First-principles data

The (101) surface of AgCu intermetallic [P4/nmm] (8.3 Å thin film) was studied in PBEsol, where its WF equals 4.45 eV.
Within PBEsol, a neutral vacant aluminum site (Va(Al)) (site 2 of 3) in TiCo3Al2 intermetallic [Cmmm] (cell size N_atoms = 36) (remark: doubtful) is found to have a total magnetization of the cell of 0.000 μB.
Within r²SCAN, substitutional sulfur on the oxygen site (S(O)) (site 1 of 3) in barium cobalt oxide Ba5Co5O14 [P-3m1] (1 in every 14 substituted) is found to have a total magnetization of the cell of 11 μB and a maximum local spin moment of 2.903 μB.
Within PBEsol, ordered Cd0.25Hg0.5Zn0.25S [P3m1] is found to have a formation energy from the elements of -0.44 eV/atom.
A neutral vacant ruthenium site (Va(Ru)) in Hf2RuZn intermetallic [P4/mmm] (cell size N_atoms = 32) was studied in r²SCAN, where its density of states within about 0.4 eV of the Fermi energy equals 0.418 states/eV per atom.
Substitutional chromium on the copper site (Cr(Cu)) in infinite-layer SrCuO2 [P4/mmm] (1 in every 8 substituted) was studied in HSE06, where its density of states within about 0.4 eV of the Fermi energy equals 0.002 states/eV per atom, its total magnetization of the cell equals 5 μB and its maximum local spin moment equals 3.063 μB.
Substitutional strontium on the lanthanum site (Sr(La)) (6-fold site) in lanthanum niobium oxide La3NbO7 [C222_1] (with 16.7% strontium) was studied in r²SCAN, where its total magnetization of the cell equals 1 μB and its maximum local spin moment equals 0.186 μB.
Substitutional manganese on the titanium site (Mn(Ti)) (12-fold site) in titanium gallium phosphide Ti6Ga2P [P-62m] (1 in every 18 substituted) was studied in HSE06, where its density of states within about 0.4 eV of the Fermi energy equals 0.465 states/eV per atom.
Within PBEsol, a neutral Ti vacancy (site 1 of 2) in NaLaTi2O6 [R3] (40-atom cell, from the pure elements) is found to have a ΔEf of 15.14 eV.
The (10-10) surface of Mg6Y2Zr intermetallic [P6/mmm] (7.7 Å thin film) was studied in r²SCAN, where its γ_surf equals 0.96 J m⁻².
The (110) surface of Sc3Rh2Al intermetallic [P4/mmm] (9.1 Å thin film) was studied in rev-vdW-DF2 (remark: doubtful), where its density of states within about 0.2 eV of the Fermi energy equals 0.722 states/eV per atom.
Substitutional zinc on the copper site (Zn(Cu)) in elpasolite Rb2NaCuF6 (1 in every 4 substituted) was studied in PBEsol+DMFT, where its largest persistent d-electron local moment in the paramagnet equals 1.772 μB and its maximum instantaneous local moment of a d shell equals 1.824 μB.
Within r²SCAN, substitutional vanadium on the tantalum site in Ti5Ta intermetallic [P-62m] (1 in every 6 substituted) is found to have an energy of substitution of 0.15 eV.
Pt7Sn3 intermetallic [C2/m] was studied in N12 (remark: doubtful: it includes the strain energy of another functional's geometry), where its formation energy from the elements equals -0.46 eV/atom.
Within PBEsol, a neutral Li interstitial in InAl2NP2 [I-4m2] (30-atom cell, from the pure elements) is found to have a ΔEf of -0.14 eV.
The (010) surface of Sr4Ca3Zn2 intermetallic [C2/m] (4.2 Å thin film) was studied in WC (remark: doubtful: it includes the strain energy of another functional's geometry), where its γ_surf equals 0.70 J m⁻².
Within TASK, a neutral vacant hafnium site (Va(Hf)) in hafnium antimonide HfSb2 [P4/nmm] (cell size N_atoms = 24) is found to have a density of states within about 0.4 eV of the Fermi energy of 0.387 states/eV per atom.
Hg substituting for Zn (next to 3 S and 1 Te) in Zn4SSeTe2 [R3m] (1 in 16) was studied in r²SCAN, where its unit-cell edge length a equals 4.149 angstrom, its lattice parameter c equals 40.49 angstrom, its average distance from the dopant site to its 4 nearest neighbors equals 2.675 angstrom and its volumetric strain based on volume per atom equals 1.504 %.
Within HSE12s, the (110) surface of Heusler ZrCo2Al (10.6 Å thin film) is found to have a total magnetic moment per atom of 0.63 μ_B/atom.
Within MACE-MPA-0 (machine-learned potential), C1 Si13 [Imm2] is found to have a GH of 45.23 GPa, a Young's modulus E in the Hill approximation of 113.6 GPa, a ν_VRH of 0.256 and a Vickers hardness predicted by an empirical model of 6.829 GPa.
Within MACE-MPA-0+D3(BJ) (machine-learned potential), substitutional germanium on the gallium site (Ge(Ga)) (site 1 of 8) in ordered GaTe0.125Se0.625S0.25 [Pm] (1 in every 32 substituted) is found to have an energy of substitution of 1.06 eV.
Within EAM (force field), CoPt4Ni intermetallic [P4/mmm] is found to have a lowest zone-center optical phonon frequency (negative if imaginary) of 58.51 cm-1.
Within PET-OMAD-S (machine-learned potential), the strontium copper germanide SrCu3Ge2 [C2/m] (remark: without LO-TO splitting) is found to have a highest phonon wavenumber at q = 0 (without LO–TO splitting) of 243 cm-1.
Within PBEsol, the chromium rhodium telluride CrRh2Te4 [C2/m] is found to have a formation energy from the elements of -0.30 eV/atom.